First-principles data

crystal, space group, system, theory, remark, result
Zr3Sb4, "I4/mmm, #139", "substitutional Hf on the Zr site (14-fold site), 1-in-15 replacement", r2SCAN+SOC, doubtful: it includes the strain energy of another functional's geometry, energy of substitution 0.56 eV
K2NaIrH6, "Fm-3m, #225", -, DFT-LDA, -, theoretical Eg (direct) 2.260 eV
Y2RuIr3Si4, C222, "Sb substituting for Si (site 2 of 3), 1 in 12", r²SCAN, -, a 5.919 Å; unit-cell parameter b 5.921 Å; c lattice constant 9.653 Å; average of the 4 shortest interatomic distances from the doping site 2.560 Å; ΔV/V (per-atom volumes) 1.989 %
ordered In0.25Al0.75As, "P3m1, #156", "(11-20) surface plane, 10.2-Å-thick slab", HSE, -, conduction band minimum below the vacuum level 3.64 eV
Cd2Hg3ZnS6, "P3m1, #156", "substitutional As on the S site (site 5 of 6), 1-in-24 replacement", PBE0, -, theoretical energy separation between the highest filled and lowest empty states 0.000 eV
Pt5Cu6Zn, Immm, -, PET-OMat-S (machine-learned potential), -, mean atomic volume 13.7 Å³ per atom
Zr3Au, "P4/mmm, #123", "(110) surface plane, 9.0-Å-thick slab", r²SCAN, -, average nearest-neighbour interatomic distance 2.942 Å; vertical distance between the film's topmost and bottommost nuclei 6.773 Å; shortest interatomic distance 2.897 Å
Ti3WSi4, "Pmmm, #47", -, GGA-PBEsol, -, electronic density of states near the Fermi level (within about 0.4 eV) 0.587 states/eV per atom
Zn6S5Te, "C2, #5", -, r²SCAN, -, conduction-band effective mass 0.19 m_0
MnCo4Ga3, "R-3m, #166", "substitutional Al on the Ga site (14-fold site), 1-in-12 replacement", GGA-PBEsol, -, a 4.001 Å; c lattice constant 19.64 Å; average of the 14 shortest interatomic distances from the doping site 2.611 Å; ΔV/V (per-atom volumes) -0.090 %
SrCd2, "Imma, #74", "(110) surface plane, 6.4-Å-thick slab", HSE, -, surface formation energy 0.69 J/m2
L12 Pt3Sn, Pm-3m, -, r2SCAN+SOC, -, electronic density of states near the Fermi level (within about 0.4 eV) 0.323 states/eV per atom
Li2BaCd2Ge2, "R-3m, #166", "substitutional In on the Ge site, 1-in-8 replacement", PET-OMAD-S (machine-learned potential), -, energy of substitution 0.61 eV
Zr3Fe, P4/mmm, "Zn substituting for Fe, 1 in 8", HSE12, -, electronic density of states near the Fermi level (within about 0.4 eV) 0.693 states/eV per atom; degree of spin polarisation around EF -1.34 %; largest local spin magnetic moment μ_spin 2.610 μB
Nb, "P6_3/mmc, #194", "substitutional Ta (16-fold site), 1-in-36 replacement", GGA-PBEsol, -, energy of substitution 0.04 eV
HfTaSe2Te2, "P2/m, #10", "ultrathin sheet, 2-layer-thick film", DFT-LDA, -, workfunction 4.87 eV